{"compound": "ZnPbSn₂S₂Se₂", "space_group": "P2/m, #10", "method": "r2SCAN-L", "remark": "doubtful: the cell and its end members may not have kept one structure", "ΔE_mix vs. P2/m PbSnSSe and P2/m ZnSnSSe [meV per atom]": 50.64}